Calculated properties

a (001)-oriented α-cristobalite SiO2 surface in #92 (t_film = 7.1 Å) was studied in DFT (LDA) (remark: doubtful: it includes the strain energy of another functional's geometry), where its surface energy γ equals 2.1 J m-2. Experiment gives SiO2 (phase not stated) a mean surface energy of 0.287 J/m². a (100)-oriented Ga2AlAsSb2 surface in #44 (t_film = 4.3 Å) was studied in DFT-r2SCAN, where its surface energy γ equals 0.5 J m-2. The (11-20) surface of Mg3P2 in P-3m1 (12.4 Å film) was studied in PET-OMat-S (machine-learned potential), where its surface energy γ equals 0.8 J m-2. NbMoN2 in #25 was studied in PW91 (remark: doubtful: it includes the strain energy of another functional's geometry), where its E_f equals -1.0 eV per atom. a (100)-oriented In2AlP2Sb surface in #44 (t_film = 8.4 Å) was studied in HSE06@PBE, where its calculated lowest direct bandgap equals 1.701 eV. Within HSEsol, a (001)-oriented MgHf2O5 surface in #63 (t_film = 10.5 Å) is found to have an ionization potential of 6.6 eV. The (11-20) surface of CdHgSSe in P3m1 (8.5 Å film) was studied in DFT-r2SCAN, where its average nearest-neighbor distance ⟨d_NN⟩ equals 2.530 Å, its film thickness (nucleus to nucleus) equals 6.944 Å and its min. internuclear distance equals 2.478 Å. Within r²SCAN+D3(BJ)-ATM, a sheet of NbSnS4 in P2/m (1 layer) is found to have a work function Φ of 5.7 eV. Neutral V_Mn in MnNiF4 in #65 (calculated in a cell of 24 atoms) was studied in DFT-PBEsol, where its net magnetic moment of the simulation cell (spin only) equals 5 μB and its maximum spin magnetic moment on a single atom equals 3.922 μB. The (010) surface of CdZnTe2 in Cm (8.8 Å film) was studied in HSE06@PBE, where its ionization potential equals 5.7 eV. An atomically thin sheet of PbSnO2Cl2 in #7 (2 ML) was studied in optB88-vdW, where its ionization potential equals 7.2 eV. Within DFT-PBE, neutral V_Sb (site 4 of 4) in Al3AsSb2 in #156 (calculated in a cell of 36 atoms) (remark: doubtful: the moment doesn't fit the electron count, so bands are partly filled on this k-mesh) is found to have a net magnetic moment of the simulation cell (spin only) of 0.880 μB and a maximum spin magnetic moment on a single atom of 0.215 μB. An atomically thin sheet of ordered MoSe1.5Te0.5 was studied in DFT-PBE (remark: doubtful), where its electron affinity χ equals 3.7 eV. Within DFT-PBEsol, the (001) surface of BaGeO3 in P212121 (19.3 Å film) is found to have a surface energy γ of 0.4 J m-2. Within DFT-r2SCAN, Sb_P (site 2 of 3) in TaNbMo4P6 in #8 (1-in-12 replacement) is found to have an a-axis length of 11.43 Å, a b of 6.509 Å, a lattice parameter c of 5.715 Å, a mean dopant–neighbour distance over the 6 closest atoms of 2.656 Å and a relative variation of the volume per atom of 2.958 %. Within DFT-PBE, the (010) surface of Ba2Bi2O2Se3 in C2/m (4.2 Å film) is found to have an ionization potential of 4.8 eV.